DFT results

Q: What does r2SCAN+rVV10 with HSE06 band edges give for Pmc21 InGaN2(100) [wurtzite (11-20)] on P63mc InN(10-10)?
A: The valence band offset of InGaN$_2$ with respect to InN is 0.234 eV and the conduction band offset of InGaN$_2$ with respect to InN is 1.14 eV.

Q: What does r2SCAN+rVV10 with HSE06 band edges give for the HfO$_2$(001) [Pbca]/Bi$_2$MgO$_6$(100) heterointerface?
A: The valence band offset of HfO$_2$ with respect to Bi$_2$MgO$_6$ is -0.195 eV and the conduction band offset of HfO$_2$ with respect to Bi$_2$MgO$_6$ is 4.75 eV.

Task: estimate the r2SCAN+rVV10 with HSE06 band edges result for the Rb$_2$HgO$_2$(001)/monoclinic ZrO$_2$(111) heterointerface.
Answer: valence band offset of Rb$_2$HgO$_2$ with respect to ZrO$_2$ 3.84 eV and conduction band offset of Rb$_2$HgO$_2$ with respect to ZrO$_2$ 2.03 eV

Q: What does r2SCAN+rVV10 with HSE06 band edges give for Cc Cu2GeSe3(010) on Fm-3m PbTe(110)?
A: The valence band offset of Cu$_2$GeSe$_3$ with respect to PbTe is 0.176 eV and the conduction band offset of Cu$_2$GeSe$_3$ with respect to PbTe is 0.274 eV.

Q: What does r2SCAN+rVV10 with HSE06 band edges give for C2/c SrGeO3(10-1) on C2/c SrSiO3(10-1)?
A: The valence band offset of SrGeO$_3$ with respect to SrSiO$_3$ is 0.103 eV and the conduction band offset of SrGeO$_3$ with respect to SrSiO$_3$ is -1.09 eV.

Q: What does r2SCAN+rVV10 with HSE06 band edges give for the MgS(100)/tetragonal HfO$_2$(001) heterointerface?
A: The valence band offset of MgS with respect to HfO$_2$ is 2.21 eV and the conduction band offset of MgS with respect to HfO$_2$ is -0.260 eV.

Task: estimate the r2SCAN+rVV10 with HSE06 band edges result for the SrF$_2$(110)/Y$_2$Ti$_2$O$_7$(110) heterointerface.
Answer: valence band offset of SrF$_2$ with respect to Y$_2$Ti$_2$O$_7$ -2.44 eV and conduction band offset of SrF$_2$ with respect to Y$_2$Ti$_2$O$_7$ 2.13 eV

Q: What does r2SCAN+rVV10 with HSE06 band edges give for P63/mmc MoSe2(0001) on F-43m ZnSe(100), fit 2?
A: The valence band offset of MoSe$_2$ with respect to ZnSe is 0.0364 eV and the conduction band offset of MoSe$_2$ with respect to ZnSe is -0.904 eV.

Task: estimate the r2SCAN+rVV10 with HSE06 band edges result for the TiO$_2$(100) [P4$_2$/mnm]/rhombohedral Al$_2$O$_3$(01$\bar{1}$2) heterointerface.
Answer: valence band offset of TiO$_2$ with respect to Al$_2$O$_3$ 0.382 eV and conduction band offset of TiO$_2$ with respect to Al$_2$O$_3$ -4.44 eV

Task: estimate the r2SCAN+rVV10 with HSE06 band edges result for the NaI(100)/PdS(001) heterointerface.
Answer: valence band offset of NaI with respect to PdS -0.449 eV and conduction band offset of NaI with respect to PdS 3.14 eV

Task: estimate the r2SCAN+rVV10 with HSE06 band edges result for the NaCl(100)/KBrO$_3$(11$\bar{2}$0) heterointerface.
Answer: valence band offset of NaCl with respect to KBrO$_3$ -0.281 eV and conduction band offset of NaCl with respect to KBrO$_3$ 1.62 eV

Q: What does r2SCAN+rVV10 with HSE06 band edges give for the KCl(110)/GeSe(001) heterointerface?
A: The valence band offset of KCl with respect to GeSe is -3.06 eV and the conduction band offset of KCl with respect to GeSe is 2.20 eV.

Q: What does r2SCAN+rVV10 with HSE06 band edges give for the Rb$_2$O(100)/NaH(100) heterointerface?
A: The valence band offset of Rb$_2$O with respect to NaH is 2.69 eV and the conduction band offset of Rb$_2$O with respect to NaH is 0.542 eV.

Q: What does r2SCAN+rVV10 with HSE06 band edges give for the SrO(100)/RbDyO$_2$(10$\bar{1}$4) heterointerface (remark: 4f levels left out)?
A: The valence band offset of SrO with respect to RbDyO$_2$ is -0.0877 eV and the conduction band offset of SrO with respect to RbDyO$_2$ is -0.350 eV.

Q: What does r2SCAN+rVV10 with HSE06 band edges give for the rhombohedral Al$_2$O$_3$(0001)/RbHoSe$_2$(0001) heterointerface, fit 2 (remark: 4f levels left out)?
A: The valence band offset of Al$_2$O$_3$ with respect to RbHoSe$_2$ is -4.74 eV and the conduction band offset of Al$_2$O$_3$ with respect to RbHoSe$_2$ is 0.890 eV.

Task: estimate the r2SCAN+rVV10 with HSE06 band edges result for the LaOF(101)/trigonal La$_2$O$_3$(0001) heterointerface.
Answer: valence band offset of LaOF with respect to La$_2$O$_3$ -0.109 eV and conduction band offset of LaOF with respect to La$_2$O$_3$ 1.01 eV

Q: What does r2SCAN+rVV10 with HSE06 band edges give for the GdNbO$_4$(010)/rhombohedral Ga$_2$O$_3$(01$\bar{1}$2) heterointerface (remark: 4f levels left out)?
A: The valence band offset of GdNbO$_4$ with respect to Ga$_2$O$_3$ is -0.615 eV and the conduction band offset of GdNbO$_4$ with respect to Ga$_2$O$_3$ is -0.0621 eV.

Task: estimate the r2SCAN+rVV10 with HSE06 band edges result for the MgH$_2$(100)/hexagonal MoTe$_2$(0001) heterointerface.
Answer: valence band offset of MgH$_2$ with respect to MoTe$_2$ -1.83 eV and conduction band offset of MgH$_2$ with respect to MoTe$_2$ 1.84 eV

Q: What does r2SCAN+rVV10 with HSE06 band edges give for the KNbO$_3$(010)/cubic SrZrO$_3$(110) heterointerface, fit 2?
A: The valence band offset of KNbO$_3$ with respect to SrZrO$_3$ is -0.0690 eV and the conduction band offset of KNbO$_3$ with respect to SrZrO$_3$ is -1.63 eV.

Q: What does r2SCAN+rVV10 with HSE06 band edges give for the BeF$_2$(10$\bar{1}$1)/ZnV$_2$O$_6$(10$\bar{1}$) heterointerface?
A: The valence band offset of BeF$_2$ with respect to ZnV$_2$O$_6$ is -4.21 eV and the conduction band offset of BeF$_2$ with respect to ZnV$_2$O$_6$ is 3.27 eV.

Q: What does r2SCAN+rVV10 with HSE06 band edges give for Fm-3m SrF2(110) on F-43m InP(110)?
A: The valence band offset of SrF$_2$ with respect to InP is -5.02 eV and the conduction band offset of SrF$_2$ with respect to InP is 2.67 eV.
In experiments on the interface of SrF2 with InP, the valence band offset is 6.4 eV (in size, (001) face, photoemission) and the conduction band offset is 3.46 eV (in size, (001) face, photoemission).

Q: What does r2SCAN+rVV10 with HSE06 band edges give for Ia-3 Y2O3(110) on Fd-3m Si(110)?
A: The valence band offset of Y$_2$O$_3$ with respect to Si is -3.89 eV and the conduction band offset of Y$_2$O$_3$ with respect to Si is 0.676 eV.
In experiments on the interface of Si with Y2O3, the valence band offset is 1.6 eV (in size, film, XPS) and the conduction band offset is 3.3 eV (in size, film, XPS).

Q: What does r2SCAN+rVV10 with HSE06 band edges give for Pm-3m SrTiO3(110) on F-43m CdTe(110)?
A: The valence band offset of SrTiO$_3$ with respect to CdTe is -2.30 eV and the conduction band offset of SrTiO$_3$ with respect to CdTe is -0.259 eV.

Task: estimate the r2SCAN+rVV10 with HSE06 band edges result for Fm-3m NaBr(110) on P31c Ge3N4(10-10).
Answer: valence band offset of NaBr with respect to Ge$_3$N$_4$ -0.727 eV and conduction band offset of NaBr with respect to Ge$_3$N$_4$ 0.788 eV

Q: What does r2SCAN+rVV10 with HSE06 band edges give for the Cs$_2$HgO$_2$(001)/LiF(100) heterointerface?
A: The valence band offset of Cs$_2$HgO$_2$ with respect to LiF is 3.83 eV and the conduction band offset of Cs$_2$HgO$_2$ with respect to LiF is -4.61 eV.

Q: What does r2SCAN+rVV10 with HSE06 band edges give for F-43m CdS(110) on Pnnm InS(010)?
A: The valence band offset of CdS with respect to InS is -0.748 eV and the conduction band offset of CdS with respect to InS is -0.526 eV.

Q: What does r2SCAN+rVV10 with HSE06 band edges give for the Y$_2$Si$_2$O$_7$(110)/RbHoS$_2$(11$\bar{2}$0) heterointerface, fit 2 (remark: 4f levels left out)?
A: The valence band offset of Y$_2$Si$_2$O$_7$ with respect to RbHoS$_2$ is -1.90 eV and the conduction band offset of Y$_2$Si$_2$O$_7$ with respect to RbHoS$_2$ is 1.56 eV.

Task: estimate the r2SCAN+rVV10 with HSE06 band edges result for P63mc ZnO(10-10) on 4H SiC(11-20).
Answer: valence band offset of ZnO with respect to SiC -1.78 eV and conduction band offset of ZnO with respect to SiC -2.40 eV

Task: estimate the r2SCAN+rVV10 with HSE06 band edges result for Fm-3m NaBr(100) on R-3m KNdTe2(10-14) (remark: 4f levels left out).
Answer: valence band offset of NaBr with respect to KNdTe$_2$ -2.69 eV and conduction band offset of NaBr with respect to KNdTe$_2$ 1.06 eV

Task: estimate the r2SCAN+rVV10 with HSE06 band edges result for the BaAgSb(0001)/NdBO$_3$(100) heterointerface (remark: 4f levels left out).
Answer: valence band offset of BaAgSb with respect to NdBO$_3$ 4.96 eV and conduction band offset of BaAgSb with respect to NdBO$_3$ -1.11 eV

Task: estimate the r2SCAN+rVV10 with HSE06 band edges result for P-3m1 HfS2(0001) on C2/c SrSiO3(10-1).
Answer: valence band offset of HfS$_2$ with respect to SrSiO$_3$ 2.41 eV and conduction band offset of HfS$_2$ with respect to SrSiO$_3$ -2.20 eV

Task: estimate the r2SCAN+rVV10 with HSE06 band edges result for the MgCl$_2$(0001)/GdVO$_4$(100) heterointerface (remark: 4f levels left out).
Answer: valence band offset of MgCl$_2$ with respect to GdVO$_4$ -0.559 eV and conduction band offset of MgCl$_2$ with respect to GdVO$_4$ 1.98 eV